First-principles data

Compound & Space group & Case & Functional & Remark & Result \\
\hline
Ge4 Ni1 Pt1 Zr2 & Pm & - & r²SCAN & - & density of states within about 0.4 eV of the Fermi level 0.417 states/eV per atom \\
NbWB & Cmcm & (001) surface, 7.9 Å film & PBEsol & - & surface energy 4.0 J/m² \\
TiTaRu4Al2 & P4/mmm & neutral Al vacancy (site 2 of 2), 32-atom cell & r²SCAN & - & mean outward shift of the defect site's first shell of neighbours 0.016 Å; largest shift of a host atom 0.035 Å \\
Hf6 Sn2 Zn1 & - & thin (10$\bar{1}$0)-oriented layer, thickness ≈ 13 Å, indices referred to the ordered cell & HSE06 & - & work function 4.1 eV \\
IrIn8O8 & I4/mmm & Pb substituting for In (site 2 of 2), 1 in 16 & HSE06 & doubtful: it includes the strain energy of another functional's geometry & substitution energy -0.1 eV \\
LaNi6Cu6 & C2/m & Au substituting for Ni (12-fold site), 1 in 12 & r²SCAN & - & density of states within about 0.4 eV of the Fermi level 0.729 states/eV per atom \\
Ag3 Al1 Cu1 Ti1 & Amm2 & - & OFR2 & doubtful: it includes the strain energy of another functional's geometry & energy of formation 0.0 eV per atom \\
Ca1 Mg2 O8 P2 (10$\bar{1}$1) & P$\bar{3}$ & slab thickness = 7.7 Å & HISS & doubtful: it includes the strain energy of another functional's geometry & surface energy 0.5 J/m² \\
Co7 Ir1 & Fm$\bar{3}$m & substitutional copper on the cobalt site (next to 12 Co), substitution level 1/28 & TM & - & density of states within about 0.4 eV of the Fermi level 1.130 states/eV per atom; spin polarisation near the Fermi level -53.24 %; net spin moment of the cell 48.22 μB; largest spin moment on one atom 1.859 μB \\
Cr2 Gd1 Si2 (100) & I4/mmm & slab thickness = 7.6 Å & PBEsol & doubtful & work function 4.3 eV \\
Al1 As4 Ga5 Sb2 & Pmm2 & substitutional silicon on the gallium site (site 2 of 5), substitution level 1/10 & N12 & - & calculated gap between filled and empty levels 0.000 eV \\
Ru5Co & R32 & (10-10) surface, 5.3 Å film & PBEsol & doubtful & surface energy 3.7 J/m² \\
Ag2 Au1 Pt1 (010) & C2/m & slab thickness = 5.6 Å & PBEsol & - & density of states within about 0.2 eV of the Fermi level 0.357 states/eV per atom \\
Ga4BP4Sb & R3m & (11-20) surface, 3.8 Å film & PBEsol & - & electron affinity 4.0 eV \\
Ge2 S3 Sn4 Te3 & Pm & neutral hydrogen at an interstitial site, pure-element reservoirs, 24-atom supercell & LDA & doubtful: it includes the strain energy of another functional's geometry & defect formation energy 0.8 eV \\
O4 Ta1 W1 & Pmn2$_1$ & - & PBEsol & - & volume 11 Å³ per atom \\
Al2 Nb1 Pd9 & P4/mmm & neutral missing aluminum atom, simulation box of 48 atoms & mTASK & - & density of states within about 0.4 eV of the Fermi level 0.497 states/eV per atom \\
B1 Mg2 N3 Zn1 & I4/mmm & - & HSE06 & - & calculated band gap 0.9 eV \\
Cr1 Mg2 S8 Y3 & R$\bar{3}$m & neutral hydrogen at an interstitial site, simulation box of 28 atoms & PBEsol & - & net spin moment of the cell 6.926 μB; largest spin moment on one atom 3.131 μB \\
hexagonal vanadium disilicide & - & - & r²SCAN & - & density of states within about 0.4 eV of the Fermi level 0.441 states/eV per atom \\
Ca1 Ga4 V2 & I4/mmm & - & PBEsol & - & bulk modulus 111 GPa \\
Ca2 Cu2 Ga1 & C2/c & - & r²SCAN & - & volume 20 Å³ per atom \\
CaAu2In & P63/mmc & - & r²SCAN+SOC & - & density of states within about 0.2 eV of the Fermi level 0.377 states/eV per atom \\
Ni1 Ru1 Sc1 Zn1 (110) & F$\bar{4}$3m & slab thickness = 4.3 Å & HISS & - & calculated band gap 0.0 eV \\
Bi1 F5 Ni1 & C2/c & substitutional lead on the bismuth site, substitution level 1/4 & PBEsol & not the ground state; doubtful: the moment doesn't fit the electron count, so bands are partly filled on this k-mesh & calculated widest gap near the Fermi level 0.488 eV; calculated gap between filled and empty levels 0.000 eV \\
Cr1 W1 (001) & P4/nmm & slab thickness = 12.0 Å & LDA & - & density of states within about 0.2 eV of the Fermi level 1.059 states/eV per atom \\
ZnIn2VO6 & P1 & neutral In vacancy (site 1 of 2), 30-atom cell, from the pure elements & PBEsol & - & defect formation energy 1.3 eV \\
Ga1 Rh2 V1 & P4/mmm & - & r²SCAN & - & lattice constant a 2.805 Å; lattice constant c 6.849 Å \\
Fe3 Mn1 Ni2 & C2/m & - & PBEsol & doubtful & lattice constant a 6.942 Å; lattice constant b 7.091 Å; lattice constant c 5.473 Å; density 8.833 g/cm³; mean distance to the nearest neighbour 2.441 Å; β of the conventional cell 108.5 ° \\
As2 O1 S2 & P1 & neutral missing arsenic atom (site 4 of 4), pure-element reservoirs, 30-atom supercell & r²SCAN+rVV10 & - & defect formation energy 1.6 eV \\
Ba2 Bi2 Mg1 (100) & Cmc2$_1$ & slab thickness = 9.9 Å & r²SCAN & - & surface energy 0.7 J/m² \\
CoRhF6 & R-3 & - & r²SCAN+rVV10 & doubtful: the run may have ended in a false, metastable or unconverged electronic or spin state & density of states within about 0.2 eV of the Fermi level 0.603 states/eV per atom; spin polarisation near the Fermi level -96.87 % \\